Simulation summary

Task: estimate the DFT-r2SCAN result for Sr2NbO4 (space group I4/mmm).
Answer: V/N 14.6 Å^3/atom